Computed values

Ga3As2Sb(110) slab (space group Cmc21), 12.1 Å thick film
functional: SCAN+rVV10
electron affinity: 3.94 eV